Calculated properties

Q: What does r2SCAN+rVV10 give for Na5InCl8 (Cmmm, no. 65)?
A: The mean Bader charge (Na) is 0.88 e, the mean Bader charge (In) is 1.73 e and the mean Bader charge (Cl) is -0.77 e.

Q: What does r2SCAN give for Sr3Rh2Pd2As4 (P-3m1, no. 164)?
A: The mean Bader charge (Sr) is 1.43 e, the mean Bader charge (Rh) is -0.27 e, the mean Bader charge (Pd) is -0.65 e and the mean Bader charge (As) is -0.61 e.

Q: What does r2SCAN give for MgAu4Al2 (P63/mmc)?
A: The mean Bader charge (Mg) is 1.64 e, the mean Bader charge (Au) is -1.35 e and the mean Bader charge (Al) is 1.88 e.

Task: estimate the r2SCAN+rVV10 result for GaSn4Sb5 (R3m, no. 160).
Answer: mean Bader charge (Ga) 0.38 e, mean Bader charge (Sn) 0.32 e and mean Bader charge (Sb) -0.33 e

Task: estimate the r2SCAN result for CaScZn2 (P4/mmm, no. 123).
Answer: mean Bader charge (Ca) 1.30 e, mean Bader charge (Sc) 1.44 e and mean Bader charge (Zn) -1.37 e

Q: What does r2SCAN give for CaAuSb (P63mc)?
A: The mean Bader charge (Ca) is 1.46 e, the mean Bader charge (Au) is -0.94 e and the mean Bader charge (Sb) is -0.52 e.

Task: estimate the r2SCAN+rVV10 result for CrSe3 (P21/m, no. 11).
Answer: mean Bader charge (Cr) 1.21 e and mean Bader charge (Se) -0.40 e

Task: estimate the r2SCAN result for Pd2ZrTe4 (Cmcm, no. 63).
Answer: mean Bader charge (Pd) -0.09 e, mean Bader charge (Zr) 1.68 e and mean Bader charge (Te) -0.37 e

Q: What does r2SCAN give for CaSbF5 (P21/c, no. 14)?
A: The mean Bader charge (Ca) is 1.72 e, the mean Bader charge (Sb) is 2.25 e and the mean Bader charge (F) is -0.79 e.

Task: estimate the r2SCAN+rVV10 result for CsRbK2OI2 (I4mm, no. 107).
Answer: mean Bader charge (Cs) 0.76 e, mean Bader charge (Rb) 0.80 e, mean Bader charge (K) 0.79 e, mean Bader charge (O) -1.50 e and mean Bader charge (I) -0.82 e

Q: What does r2SCAN+rVV10 give for ZnGeSe2 (P3m1, no. 156)?
A: The mean Bader charge (Zn) is 0.81 e, the mean Bader charge (Ge) is 0.75 e and the mean Bader charge (Se) is -0.78 e.

Task: estimate the r2SCAN result for Hf5Ge3 (P63/mcm).
Answer: mean Bader charge (Hf) 1.13 e and mean Bader charge (Ge) -1.88 e

Q: What does r2SCAN give for Sc6P2N (P21/c, no. 14)?
A: The mean Bader charge (Sc) is 1.11 e, the mean Bader charge (P) is -2.33 e and the mean Bader charge (N) is -2.02 e.

Task: estimate the r2SCAN result for CrNi6Rh2 (C2/m, no. 12).
Answer: mean Bader charge (Cr) 0.92 e, mean Bader charge (Ni) 0.00 e and mean Bader charge (Rh) -0.47 e

Task: estimate the r2SCAN+rVV10 result for C15H9BrCl2O (P-1).
Answer: mean Bader charge (C) 0.06 e, mean Bader charge (H) 0.09 e, mean Bader charge (O) -1.19 e, mean Bader charge (Br) -0.06 e and mean Bader charge (Cl) -0.21 e

Task: estimate the r2SCAN result for Ag3Ga (Imm2, no. 44).
Answer: mean Bader charge (Ag) -0.08 e and mean Bader charge (Ga) 0.24 e

Q: What does r2SCAN give for BaMg2Au4Zn (R-3m)?
A: The mean Bader charge (Ba) is 1.32 e, the mean Bader charge (Mg) is 1.59 e, the mean Bader charge (Au) is -1.25 e and the mean Bader charge (Zn) is 0.50 e.

Q: What does r2SCAN give for TaFe2Ru (P4mm, no. 99)?
A: The mean Bader charge (Ta) is 1.11 e, the mean Bader charge (Fe) is -0.07 e and the mean Bader charge (Ru) is -0.98 e.

Q: What does r2SCAN+U+rVV10 give for W4PCl11 (P1)?
A: The mean Bader charge (W) is 1.66 e, the mean Bader charge (P) is -0.20 e and the mean Bader charge (Cl) is -0.59 e.

Q: What does r2SCAN give for Y2Au3Zn6 (P-62m, no. 189)?
A: The mean Bader charge (Y) is 1.85 e, the mean Bader charge (Au) is -1.40 e and the mean Bader charge (Zn) is 0.08 e.

Q: What does r2SCAN give for Rb6RuF12 (R-3, no. 148)?
A: The mean Bader charge (Rb) is 0.91 e, the mean Bader charge (Ru) is 2.54 e and the mean Bader charge (F) is -0.67 e.

Task: estimate the r2SCAN+rVV10 result for RbIn4Br5 (I4/m, no. 87).
Answer: mean Bader charge (Rb) 0.83 e, mean Bader charge (In) 0.71 e and mean Bader charge (Br) -0.74 e

Task: estimate the r2SCAN result for CaAgAl3 (Cmcm, no. 63).
Answer: mean Bader charge (Ca) 1.39 e, mean Bader charge (Ag) -2.02 e and mean Bader charge (Al) 0.21 e

Task: estimate the r2SCAN result for MgPd2PtO6 (Cmmm).
Answer: mean Bader charge (Mg) 1.77 e, mean Bader charge (Pd) 1.45 e, mean Bader charge (Pt) 1.10 e and mean Bader charge (O) -0.96 e